First-principles data

amorphous InGaZnO4 with 6.9 OH/nm², band of the Si-O stretch of O bonded to Ga and Si (one mode per cell) at the reacting site after the step O-H* + Si2Cl6 → O-Si(SiCl3)Cl2* + HCl (SiCl3 = trichlorosilyl), cell covering 1.2 square nanometres
functional: DFT (PBEsol)
remark: one small patch, and a learned potential made the glass; the product may have lower forms
mean length of the stretching bonds: 1.597 Å

Ga vacancy near the SiO2/Al0.25Ga0.75N interface, polar faces, 5.8 Å into the Al0.25Ga0.75N from interface 1, the metal face, (0001), of Al0.25Ga0.75N against SiO2, at a site bonded to 4 N, Fermi level at the VBM of Al0.25Ga0.75N, against α-Ga
functional: HISS
remark: one site in one model; a broken-symmetry spin state; a hybrid's energy for a metal is a doubtful reference; not checked against measurements
formation energy (charge +1): 6.47 eV

(2×1) reconstruction of clean Si(001), band of the bend of H bonded to Si and Sn (the higher in wavenumber of 2 such; one mode per cell) at the reacting site after the step SnH4(g) → SnH3* + H* (at neighbouring atoms of two dimers in one row (bare Si and bare Ge)), cell covering 2.4 square nanometres
functional: rev-vdW-DF2
remark: the product may have lower forms
harmonic wavenumber: 637 cm-1

cleavage of the Mo–O bond by HCl in water for the MoO2(OH)-OMoO2OH cluster model of MoO3, 3 extra explicit H2O, [preassociated etchant] = 1 M, via initial coordination of the entering group to the metal
functional: r²SCAN-D4/SMD//B3LYP-D4
remark: this method missed its lab check; includes the metal's uptake of water; the metal may hold too few waters; forms with a further bridge, which can be much lower, were left out
Gibbs energy of the reactant complex relative to the separated reactants (25 °C): -6.9 kJ/mol
Gibbs energy of the first transition state relative to the separated reactants (Mo-Cl forms, 25 °C): 13.4 kJ/mol
Gibbs energy of the intermediate relative to the separated reactants (with the bond whole and a new group other than water on the metal, 25 °C): -14.2 kJ/mol
Gibbs energy of the second transition state relative to the separated reactants (Mo-O breaks and H transfer, 25 °C): 20.5 kJ/mol
Gibbs energy of the product complex relative to the separated reactants (25 °C): 7.4 kJ/mol

a-InGaZnO (In:Ga:Zn = 5:1:6), O atom (neighbours Ga at 1.84 Å (which has 4 O), Zn at 2.01 Å (4 O), In at 2.11 Å (5 O); 3.6 Å from the defect) at an O vacancy holding one H (charge -1; as H on metal; the missing O was bonded to 4 Zn; nearest metals Zn at 1.8 Å, Zn at 1.9 Å, Zn at 2.1 Å, Zn at 2.1 Å and Ga at 3.5 Å)
functional: HSE06 on r²SCAN geometries
remark: such values missed their lab check; a learned potential made the glass; it may ionize in a larger cell; metals trap two of the electrons, and in HSE06 such forms are almost never as stable as charge +1
quadrupole coupling C_Q of ¹⁷O: 5.69 MHz
field-gradient asymmetry η: 0.45

adsorbed CHCHCHCHCHC on Al/Ru-terminated RuAl(110)
functional: rev-vdW-DF2
net Bader charge on the adsorbate: -1.62 e
work function change on adsorption (one adsorbate per 1.01 nm²): -0.60 eV
highest harmonic wavenumber of the adsorbate: 3033 cm-1

monoclinic HfO2(001) ALD starting surface with 7.6 bridging hydroxyls (OH) per nm², reaction O-H* + HfCl4 → O-HfCl3* + HCl (first ligand exchange), cell cross-section 1.06 nm² parallel to the surface
functional: rev-vdW-DF2//r²SCAN+rVV10
remark: r2SCAN+rVV10 missed its lab check on barriers; a higher saddle may lie on the way; a lower path may exist; the saddle covers only a later part of the step; the saddle covers only part of the step
reverse barrier (from the adsorbed products): 0.64 eV

a Ga vacancy near the interface of SiO2 on the polar faces of GaN, 1.2 Å into the GaN from interface 2, the N face, (000-1), of GaN against SiO2, at a site bonded to 4 N
functional: TASK
remark: one site in one model; includes a wider rearrangement of the stack; not converged with the cell's size; the same calculation in HSE06 missed its lab check
transition level above valence band of GaN (+3/+2): 0.29 eV
transition level above valence band of GaN (+2/+1): 0.77 eV
transition level above valence band of GaN (+1/0): 1.33 eV

Si3N4, recoiling Si atom, β-Si3N4, CN = 4 (N), 182 atoms, T = 0 K, recoil along the Miller–Bravais direction [-0.54 0.06 0.49 -1], 34° from the closest bond vector, passing 0.3 Å from the Si atom 3.0 Å along the path, one MD run at E_PKA = 97.2 eV
functional: r²SCAN molecular dynamics
distance of the struck atom from its site (at 3.5 fs): 0.87 Å
distance of the struck atom from its site (at 4.89 fs): 1.18 Å
distance of the struck atom from its site (at 7.42 fs): 1.70 Å
distance of the struck atom from its site (at 10.86 fs): 2.24 Å
distance of the struck atom from its site (at 16.36 fs): 2.67 Å
distance of the struck atom from its site (at 24.74 fs): 3.14 Å

zircon-type ZrSiO4, P_{Si}–H_{i} center, lowest-energy configuration for each charge state
functional: HSE06 hybrid DFT
remark: not checked against measurements
lowest principal value of the elastic dipole (positive if it expands the crystal) (charge 0): -3.5 eV
middle principal value of the elastic dipole (positive if it expands the crystal) (charge 0): 0.7 eV
highest principal value of the elastic dipole (positive if it expands the crystal) (charge 0): 3.8 eV

homogeneous gas-phase protolytic reaction between TaCl4I and HI producing TaCl3I2 and HCl
functional: CCSD(T)//ωB97X-D3(BJ)
remark: the same calculation in ωB97M-V missed its lab check on activation energies; its basis overbinds saddles with such heavy atoms, so the barrier is probably too low
activation enthalpy at 298 K (from separated reactants, singlet path): 20.4 kJ/mol

bare (10-10) surface of AlN, ordered monolayer of the sulfonic acid C8H18O3S (R-SO3H → RSO3* + H*, R = octyl, H* on a surface anion)
functional: optB88-vdW on rev-vdW-DF2 geometries
remark: not checked against measurements; a small difference, which magnifies errors
reaction energy per added molecule (on going from 2.59 to 3.24 per nm², negative if favourable): -6.3 eV
reaction energy per added molecule (on going from 3.24 to 4.32 per nm², negative if favourable): -3.5 eV

P on Si's site near the interface of SiO2 on Si0.75Ge0.25(001) strained to Si, site in the amorphous SiO2 film, 1.1 Å off interface 1, CN = 4 (O)
functional: HSE06 hybrid DFT
remark: one site in one model; a metastable level; this method missed its lab check; includes rebonding
vertical level above valence band of Si0.75Ge0.25 (charge 0 to -1): 0.47 eV
relaxation energy after the vertical transition (charge 0 to -1): 0.37 eV
mass-weighted displacement ΔQ between the charge states (0/-1): 3.1 amu^½ Å

Ge(100)-2×1 surface saturated with H–Ge–Ge–OH dimers, all oriented the same way within a row, Cl atom (in AlCl2; bonded to Al; one of 2 alike) of the adsorbed product of the step O-H* + AlCl3 → O-AlCl2* + HCl, adsorbed at an areal density of 0.78/nm²
functional: r²SCAN ΔSCF on r²SCAN+rVV10 geometries
remark: not checked against measurements; the product may have lower forms
core-level Cl 2p3/2 binding-energy shift (relative to Cl bonded to Al in gaseous AlCl3): -2.76 eV
initial-state part of the Cl 2p3/2 shift (relative to Cl bonded to Al in gaseous AlCl3): -1.55 eV
final-state (screening) part of the Cl 2p3/2 shift (relative to Cl bonded to Al in gaseous AlCl3): -1.21 eV

the reaction SiH3CH3* → SiH2CH3* + H* on Ru/Si-terminated CsCl-type RuSi(110) precovered with 6.2 CO per nm², 0.97 nm² cell
functional: RPBE//rev-vdW-DF2
remark: it may split as it lands
activation barrier from the adsorbed reactant: 0.67 eV

Si vacancy near the SiO2/relaxed Si0.25Ge0.75(001) interface, in Si0.25Ge0.75, 2.4 Å off interface 1, site with 2 Ge and 2 Si bonds, EF − E_VBM(Si0.25Ge0.75) = 0, Si as reservoir
functional: HISS
remark: one site in one model; not checked against measurements
formation energy (charge 0): 3.54 eV